First-principles data

When H$_{2}$O adsorbed on CH$_{2}$CHCH$_{2}$-precovered Rh(111) with 3.0 CH$_{2}$CHCH$_{2}$ per nm² (1.01 nm² surface supercell) is calculated with optB88-vdW//rev-vdW-DF2 (remark: the same calculation in rev-vdW-DF2 missed its lab check on clean surfaces; it binds differently on the clean surface), the adsorption energy penalty vs. the clean surface (positive = weaker binding) is 0.13 eV.